| compound | method | result |
|---|---|---|
| amorphous Ti₀.₅₀(Si,Ge)0.50 contact to Si₀.₅Ge₀.₅ with Ga replacing Ge in the film (wide sample 3, site 15, neighbouring atoms 6 Ti, 1 Ge and 1 Si) | HSE06 (VASP, unrelaxed) | ΔE_seg (bulk reference) -0.37 eV; shift in the Schottky barrier for electrons 0.025 eV |
| B at film void site 3 (neighbors Ti ×3, Ge ×4, Si ×1) in a-Ti₀.₅₀(Si,Ge)0.50/Si₀.₅Ge₀.₅ contact stack sample #16 | r2SCAN (VASP, relaxed, k points: 4) | ΔE_seg (bulk reference) 0.09 eV; shift in the Schottky barrier for electrons 0.04 eV; added volume ΔV from the dopant 9.90 Å^3 |
| Se_Si at the a-Ti₀.₅₀(Si,Ge)0.50/Si₀.₅Ge₀.₅ interface (wide sample 3, layer 4, site 3, nearest neighbors: 2 Ge, 2 Si) | HSE06 (VASP, unrelaxed) | ΔE_seg (bulk reference) -1.26 eV; shift in the Schottky barrier for electrons -0.621 eV |
| S-doped a-Ti₀.₆₂(Si,Ge)0.38/Si₀.₅Ge₀.₅ contact (sample 3, dopant on Ge site 3 in plane 3, next to 1 Ti, 1 Ge and 2 Si) | HSE06 + SOC | ΔE_seg (bulk reference) -2.40 eV; shift in the Schottky barrier for electrons -0.510 eV |
| As for Si in plane 5 (site 1, with 4 Si as neighbours) at a contact of amorphous Ti0.50Si0.50 on Si, sample 11 | r2SCAN (VASP, unrelaxed, k points: 2) | ΔE_seg (bulk reference) -0.18 eV; shift in the Schottky barrier for electrons -0.612 eV |
| P_Si at the a-Ti₀.₆₂(Si,Ge)0.38/Si₀.₅Ge₀.₅ contact (sample 2, plane 3, site 1, neighbours: 1 Ge, 3 Si) | r2SCAN (VASP, unrelaxed) | ΔE_seg (bulk reference) -0.56 eV; shift in the Schottky barrier for electrons -0.534 eV |
| Ga-doped a-Ti₀.₅₀Si₀.₅₀/Si contact (sample 2, dopant on Si site 1 in plane 3, with 4 Si neighbors) | r2SCAN (our DFT code, on VASP's structure) | ΔE_seg (bulk reference) -1.02 eV; shift in the Schottky barrier for electrons 0.220 eV |
| C_Si at the a-Ti₀.₆₂(Si,Ge)0.38/Si₀.₅Ge₀.₅ contact (sample 1, plane 3, site 2, neighbours: 2 Ge, 2 Si) | HSE06 + SOC | ΔE_seg (bulk reference) -0.35 eV; shift in the Schottky barrier for electrons 0.052 eV |